Computed values

Fe1 Mn1 Ni2 (#47), +3% uniaxial strain along [001], other dimensions held by PBEsol (remark: not the ground state) -> DOS within ~0.2 eV of E_F 1.296 states/eV per atom, Fermi velocity averaged over the Fermi surface 2.290 10⁵ m/s, spin polarisation near the Fermi level 34.87 %, maximum local spin moment 2.404 μ_B, strain energy per atom 10.22 meV/atom, uniaxial stress (+ tensile, − compressive) 9.256 GPa
Ba2 Bi2 O7 (#12), -3.6% biaxial strain in the (010) plane by r2SCAN -> lattice parameter a 7.076 angstrom, b lattice parameter 11.94 angstrom, c-axis length 5.639 angstrom, mass density 5.766 g/cm³, ⟨d_NN⟩ 2.112 angstrom, minimum distance from Ba to its nearest neighbors 2.576 angstrom
Ba4 Ge3 O10 (#139) by r2SCAN -> formation energy from the elements -2.46 eV/atom
H1 La1 S1 (#187), at 9 GPa by HSE06 -> lattice parameter a 3.884 angstrom, c-axis length 3.806 angstrom, mass density 5.743 g/cm³, ⟨d_NN⟩ 2.475 angstrom, minimum distance from H to its nearest neighbors 2.242 angstrom, longest H–X distance (X = first-shell neighbor) 2.242 angstrom
C2 Ta3 Ti1 (#12) by PET-MAD-S 1.6 (machine-learned potential) -> lowest optical phonon frequency at Γ (imaginary shown as negative) 121.2 cm⁻¹
Co1 Fe14 Pd1 (#139) by MACE-MPA-0 (machine-learned potential) -> K_0 189 GPa
C₄H₁₀F₄SiS₂ (#14), on the lattice of C4H10F4GeS2 by LDA (remark: doubtful) -> harmonic mean of the directional hole effective masses 7.744 m_e
C₁₈H₁₂Br₄ (#2), +2.4% biaxial strain in the (001) plane by rVV10 (remark: doubtful) -> effective mass of electrons 0.78 m_e
C1 In1 S1 Sc1 (#10) by PBEsol -> DOS within ~0.2 eV of E_F 0.148 states/eV per atom
PbBr₄ (lead tetrabromide) (#15), at 8 GPa by HSE06+D3 -> lattice parameter a 11.59 angstrom, b lattice parameter 5.075 angstrom, c-axis length 10.04 angstrom, mass density 6.601 g/cm³, ⟨d_NN⟩ 2.508 angstrom, ⟨d_NN⟩ (Pb site, 4-fold coordination) 2.508 angstrom
ordered Hf₂Zr₀.₅Ti₀.₅N₂O₃ (#8), at 6 GPa by PBEsol -> absorption edge at α = 10 μm⁻¹ 2.641 eV, optical reflectivity at a wavelength of 589 nm 22.31 %, real part of the complex refractive index at 589 nm 2.790, Im(ñ) at 589 nm 0.000, real part of the complex refractive index at 193 nm 2.382, Im(ñ) at 193 nm 1.403
Ni3CuAl3 (R3m) by PBEsol -> DOS within ~0.2 eV of E_F 0.940 states/eV per atom